DFT results

Experiment gives GeO2 (P3221) a band gap of 6.6 eV (hexagonal, quartz type). With HSE06 hybrid DFT, we obtain for alpha-quartz GeO₂ a calculated widest gap near the Fermi level of 5.342 eV and a calculated gap between filled and empty levels of 5.342 eV.
With B3LYP, we obtain for a neutral zinc monovacancy (next to 3 S and 1 Se) in Zn₂SSe (P3m1) (biaxial ε∥ = +3% on (0001), 36 atoms/cell) a calculated widest gap near the Fermi level of 2.253 eV, a calculated gap between filled and empty levels of 0.552 eV, a net spin moment of the cell of 2 μB and a largest spin moment on one atom of 0.218 μB.
Calculations on Al₂AsP (P4̄m2) with LAK yield a calculated widest gap near the Fermi level of 2.008 eV and a calculated gap between filled and empty levels of 2.008 eV.
Calculations on a neutral sulfur monovacancy (site 1 of 2) in Sn₃S₂Se₄ (P3m1) (36-atom simulation cell) with HSE06 hybrid DFT yield a calculated widest gap near the Fermi level of 0.967 eV and a calculated gap between filled and empty levels of 0.967 eV.